DFT results

GFN1-xTB (tight binding) run on wurtzite CuI [No. 186], +1.6% axial strain along [0001] at fixed cross-section finished: strain energy = 2.088 meV per atom, uniaxial normal stress (compression negative) = 1.425 GPa
PBEsol run on cassiterite (SnO2), +2% strain applied along the [001] axis finished: strain energy = 4.251 meV per atom, uniaxial normal stress (compression negative) = 5.612 GPa
GFN1-xTB (tight binding) run on W2Se3S [Cm], +2.4% biaxial strain in the (001) plane, other dimensions held finished: strain energy = 13.60 meV per atom, ⟨σ_∥⟩ (tension positive) = 4.743 GPa
PBEsol run on InGa2N2Sb [No. 44], under biaxial strain of -1% in the (001) plane (remark: doubtful) finished: strain energy = 1.716 meV per atom
HSEsol run on Na2O [No. 62], +3% strain applied along the [100] axis (remark: doubtful: it includes the strain energy of another functional's geometry) finished: strain energy = 7.557 meV per atom
PW91 run on CePd2Si2 [No. 139], biaxially strained by -2.4% in the (001) plane, cell otherwise fixed (remark: doubtful: it includes the strain energy of another functional's geometry) finished: strain energy = 50.90 meV per atom
LDA run on ZrSe2 [P-3m1], -1.5% uniaxial strain along [11-20] finished: strain energy = 1.968 meV per atom, uniaxial normal stress (compression negative) = -1.741 GPa
PBE run on marcasite FeS2 [No. 58], under biaxial strain of -1% in the (001) plane finished: strain energy = 3.021 meV per atom, ⟨σ_∥⟩ (tension positive) = -3.480 GPa
PET-OMat-S+D3(BJ) (machine-learned potential) run on LuInTa2O8 [No. 3], under biaxial strain of -1.5% in the (001) plane finished: strain energy = 4.843 meV per atom, ⟨σ_∥⟩ (tension positive) = -4.278 GPa
PET-OMAD-S (machine-learned potential) run on Ba2PbSnO6 [No. 123], +0.5% strain applied along the [110] axis finished: strain energy = 0.251 meV per atom, uniaxial normal stress (compression negative) = 1.063 GPa
rigid-ion Morse (force field) run on ordered Ba0.5Sr0.5ZrO3 [No. 123], under biaxial strain of +1% in the (001) plane finished: strain energy = 3.793 meV per atom, ⟨σ_∥⟩ (tension positive) = 4.056 GPa
LDA run on β-BiI [No. 12], under biaxial strain of +3.6% in the (100) plane finished: strain energy = 10.48 meV per atom, ⟨σ_∥⟩ (tension positive) = 1.134 GPa
SCAN run on Li2GeS3 [No. 9], [001]–[010] shear strain: +3.38% (remark: doubtful: it includes the strain energy of another functional's geometry) finished: strain energy = 1.832 meV per atom
PW91 run on rutile PbO2, -3% strain applied along the [001] axis finished: strain energy = 6.567 meV per atom, uniaxial normal stress (compression negative) = -4.574 GPa
GFN1-xTB (tight binding) run on ordered Ga0.5Al0.5As [No. 8], under biaxial strain of +1.6% in the (100) plane finished: strain energy = 4.654 meV per atom, ⟨σ_∥⟩ (tension positive) = 1.980 GPa
PBEsol run on WO3 [No. 221], +1.6% strain applied along the [001] axis finished: strain energy = 6.481 meV per atom, uniaxial normal stress (compression negative) = 9.548 GPa